DFT results

r²SCAN with HSE06 band edges predicts that Zr-site Mg in ferroelectric orthorhombic ZrO2 (remark: further charges may be stable) has a trap level E_t − E_v (0/-2) of 1.29 eV and a trap depth E_c − E_t (0/-2) of 4.21 eV.
r²SCAN with HSE06 band edges gives Zn-site Mn in Zn4BeS5 [I-4m2, tetragonal] (4e site (0, 0, 0.2)) (remark: further charges may be stable) an unpaired-electron count n_unp at a net charge of 0 of 5.
HSE predicts that the (0001) facet of RbCd(CO3)F [P-6m2, hexagonal] (top layer CdCO3, then RbF, from the bulk band edges) has a VBM depth below vacuum of 7.09 eV.
HSE gives GaSiAsSe [P3m1, trigonal] a theoretical bandgap in the monolayer limit of 2.70 eV.
r²SCAN gives MnAu4 [I4/m, tetragonal] a d_NN(Au–Au) of 2.85 angstrom and a minimum manganese–gold bond distance d_min of 2.86 angstrom.
r²SCAN+rVV10 gives Sn2Cl3F [C2/m] a V/N of 26.2 Å³/atom.
r²SCAN+rVV10 with HSE06 band edges predicts that a missing Mg atom in ordered Mg0.5Zn0.5Se [Pna2_1, orthorhombic] has an E_ZPL (electron capture, initial charge -1) of 1.55 eV, a Franck-Condon shift d_FC for capture of an electron by a center of charge -1 of 0.42 eV, a mean phonon energy E_ph for capture of an electron by the -1 charge state of 24 meV, a Huang–Rhys factor S (lower bound, electron capture, q = -1) of 17.3, a classical electron capture barrier ΔE_b (initial charge -1) of 0.77 eV and an E_em (radiative e⁻ capture, initial charge -1) of 1.13 eV.
r²SCAN with HSE06 band edges gives interstitial H in Ga4As3P [P-43m] an E_ZPL (electron capture, initial charge 0) of 0.93 eV and a Franck-Condon shift d_FC for capture of an electron by a center of charge 0 of 1.15 eV.
HSE predicts that N on O's site in Sr2Ca(BO3)2 [R-3m] (remark: The perfect crystal gains by a distortion that a defect or a carrier set off in another calculation, so it is probably unstable at 0 K, and these numbers are for the undistorted form) has a trap level E_t − E_v (+1/0) of 0.48 eV, a trap depth E_c − E_t (+1/0) of 4.74 eV, a trap level E_t − E_v (0/-1) of 2.42 eV and a trap depth E_c − E_t (0/-1) of 2.80 eV.
HSE06 on a learned potential's paths predicts that Cu vacancy hopping in Cu2HgSiS4 [Pmn2_1, orthorhombic] (ion charge: 1, path: the easiest) has a migration energy of 0.76 eV.
r²SCAN predicts that the (110) facet of Y2Pd2In [P4/mbm, tetragonal] (top layer half a layer of In, then Y) has a shift of the outer In atoms toward the vacuum, relative to the slab midplane of -0.17 angstrom.
r²SCAN predicts that the (011) facet of TiRuGe [Ima2, orthorhombic] (top layer 2 Ru, then 2 Ge and Ti) has a work function φ of 4.27 eV.